crystal & space group & system & theory & remark & formation energy E_f [eV] \\
\hline
TaRuFeAl & F-43m & neutral antisite Fe on the Ta sublattice, 32-atom cell, from the pure elements & r2SCAN+rVV10 & - & 1.86 \\
AuCu₂SiS₄ & I-42m & neutral vacancy on the Si sublattice, 32-atom cell, from the pure elements & r2SCAN+SOC & doubtful: it includes the strain energy of another functional's geometry & 3.94 \\
BaMg₄Ge₃ & P4/mmm & neutral vacancy on the Ge sublattice (5-fold site), 32-atom cell, from the pure elements & PBEsol & - & 1.84 \\
Sr₂Ni₄GeSi & P-3m1 & neutral vacancy on the Ni sublattice (next to 3 Ge and 3 Ni), 32-atom cell, from the pure elements & r2SCAN & - & 0.49 \\
NiCuC₄N₄ & - & neutral vacancy on the C sublattice in a sheet, 20-atom cell, from the pure elements & MACE-MPA-0 (machine-learned potential) & - & 2.27 \\
ordered Si₀.₅Ge₀.₅ & P1 & neutral vacancy on the Ge sublattice (site 2 of 7), 28-atom cell, Ge-rich & mBEEF & doubtful: it includes the strain energy of another functional's geometry & 3.81 \\
BaMo₆Te₈ & R-3 & neutral vacancy on the Te sublattice (4-fold site), 30-atom cell, from the pure elements & HSE06 & doubtful: it includes the strain energy of another functional's geometry & 2.79 \\
Ga₂Al₂B₃P₇ & Cm & neutral antisite Ga on the Al sublattice (site 1 of 2), 42-atom cell, from the pure elements & PBEsol & - & 0.26 \\
Zr₅Sn₃N & P6₃/mcm & neutral vacancy on the Zr sublattice (17-fold site), 36-atom cell, from the pure elements & r2SCAN+SOC & doubtful: it includes the strain energy of another functional's geometry & 3.24 \\
CrNi₁₄Ga & P4/mmm & neutral vacancy on the Ni sublattice (site 2 of 5), 32-atom cell, from the pure elements & GAM & doubtful: it includes the strain energy of another functional's geometry & 1.84 \\
Li₂MgI₄ & Cmmm & neutral antisite I on the Mg sublattice, 42-atom cell, from the pure elements & HSE06 & doubtful: it includes the strain energy of another functional's geometry & 5.64 \\
In₂GaBAs₄ & Pmm2 & neutral antisite As on the In sublattice, 32-atom cell, from the pure elements & r2SCAN & - & 1.86 \\
MgHg₂Zn₂S₅ & R3m & neutral O in an interstitial position, 30-atom cell, from the pure elements & r2SCAN+D3(BJ) & - & -0.56 \\
BaCuBiAs & P4/nmm & neutral vacancy on the Ba sublattice, 32-atom cell, from the pure elements & PET-OMat-S (machine-learned potential) & - & 3.32 \\
Hf₃Zr₄TiN₈ & Cm & neutral vacancy on the Zr sublattice (site 3 of 4), 48-atom cell, from the pure elements & TM & doubtful: it includes the strain energy of another functional's geometry & 3.19 \\
Sc4Ir2In & R-3m & neutral In vacancy, 49-atom cell, from the pure elements & r2SCAN+SOC & - & 1.43 \\
Sr3RuO6 & R-3 & neutral O vacancy (site 2 of 2), 40-atom cell, from the pure elements & r2SCAN+rVV10 & doubtful: it includes the strain energy of another functional's geometry & 1.97 \\
MgPd2As & Pnma & neutral Pd-on-Mg antisite, 32-atom cell, from the pure elements & PBEsol & - & 1.30 \\
Sb₈Te₃ & C2/m & neutral vacancy on the Sb sublattice (site 2 of 4), 33-atom cell, Sb-rich & rVV10 & - & 1.60 \\
In₅Ga₂As₂Sb₅ & R3m & neutral antisite Sb on the In sublattice (site 3 of 5), 42-atom cell, from the pure elements & TM & doubtful: it includes the strain energy of another functional's geometry & 1.37 \\
LaFeCoB2 & I-4m2 & neutral Fe-on-Co antisite, 25-atom cell, from the pure elements & HSE06 & doubtful: it includes the strain energy of another functional's geometry & 1.45 \\
SrNi₂Sb₂ & P4/nmm & neutral vacancy on the Ni sublattice (4-fold site), 30-atom cell, from the pure elements & MS0 & doubtful: it includes the strain energy of another functional's geometry & 0.28 \\
Sr₂PdGa₃ & P-6m2 & neutral Pd self-interstitial, 24-atom cell, from the pure elements & PBEsol & - & 0.26 \\
Ga₇P₃As₄ & R3m & neutral vacancy on the Ga sublattice (site 5 of 7), 42-atom cell, from the pure elements & PBEsol & doubtful & 4.22 \\